| compound | space group | system | functional | result | measured |
|---|---|---|---|---|---|
| FMoNb15O40 | C2, monoclinic | - | DFT-r2SCAN | formation enthalpy -2.84 eV atom⁻¹ | - |
| Co5Pt | Cmmm, orthorhombic | - | DFT-r2SCAN | absolute local spin moment on Co including SOC 2.02 Bohr magnetons; absolute local spin moment on Pt including SOC 0.37 Bohr magnetons; total spin moment (SOC included) 9.90 μB per formula unit | - |
| Bi2ScTiZr2 | I4mm, tetragonal | - | DFT-r2SCAN | scandium 3d density of states at the Fermi energy per eV per scandium atom 0.95; zirconium 4d density of states at the Fermi energy per eV per zirconium atom 1.11; titanium 3d density of states at the Fermi energy per eV per titanium atom 1.16; bismuth 6s density of states at the Fermi energy per eV per bismuth atom 0.007; bismuth 6p density of states at the Fermi energy per eV per bismuth atom 0.11 | - |
| Gd2NaO6Os | P2_1/c, monoclinic | Os-189 Mossbauer data | DFT-r2SCAN | Os Mössbauer isomer shift with respect to the ¹⁸⁹Ir source -0.18 mm/s | - |
| Ag2Zn3Al7 | P2/m | - | DFT-r2SCAN | B0 80 GPa | - |
| La2Ni3PdSn4 | P-4m2, tetragonal | - | DFT-r2SCAN | resistivity × MFP, worst axis 19.0 ×10⁻¹⁶ Ω m² | - |
| NiPt2Sc4Zn | R-3m, rhombohedral | - | DFT-r2SCAN | DOS(EF) (with SOC) 0.64 per eV per atom; cohesion energy calculated with SO coupling 4.94 eV atom⁻¹ | - |
| AlGe2LaZn | P3m1, trigonal | - | DFT-r2SCAN | magnitude of CQ(Zn) 7.29 MHz; highest pure quadrupole resonance frequency of zinc 2.19 MHz; electric field gradient Vzz at Al -0.74 ×10²¹ V/m²; η of the EFG at Al 0.00; magnitude of CQ(Al) 2.61 MHz; highest pure quadrupole resonance frequency of aluminum 0.782 MHz | - |
| CaPd4Sb3Sr2 | P-4m2, tetragonal | - | DFT-r2SCAN | computed E_gap 0.00 eV | - |
| Cu3Zr4 | I4/mmm, tetragonal | - | DFT-r2SCAN | reflectance (λ = 450 nm) 58 %; reflectance (λ = 550 nm) 60 %; reflectance (λ = 633 nm) 56 %; reflectance (λ = 650 nm) 55 % | - |
| La6PdTe2 | P-62m, hexagonal | - | r²SCAN+rVV10 | saturation magnetization 0.012 T; spin polarization ratio at the Fermi level -3 % | - |
| AuCo2Ge4 | R-3m, rhombohedral | - | DFT-r2SCAN | resistivity × MFP, worst axis 32.1 ×10⁻¹⁶ Ω m² | - |
| AgMgSn2Te4 | P2/m, monoclinic | - | r²SCAN+rVV10 | formation enthalpy -0.40 eV atom⁻¹ | - |
| Ag2CaZn | Cmcm, orthorhombic | - | DFT-r2SCAN | n(Ag 4d) per atom summed over filled states 9.9; barycentre of the filled part of the Ag 4d band referenced to the Fermi energy -5.08 eV; n(Zn 3d) per atom summed over filled states 10; barycentre of the filled part of the Zn 3d band referenced to the Fermi energy -7.59 eV | - |
| PdAuF6 | P-1 | - | DFT-r2SCAN | C24 9.5 GPa; C25 -7.6 GPa; C26 -6.9 GPa; C34 12.1 GPa; C35 -0.8 GPa; C36 -6.9 GPa | - |
| Ca3Al2N4 | Pnnm | - | DFT-r2SCAN | shear modulus μ 87.4 GPa; Young's modulus of elasticity 209 GPa; Poisson's ratio σ 0.19; mass density 3.14 g/cm3; bulk modulus 108 GPa; universal elastic anisotropy index 0.50 | Ca3Al2N4 (monoclinic, second polymorph): density 3.166 g/cm³ (single crystal, calculated from X-ray cell) |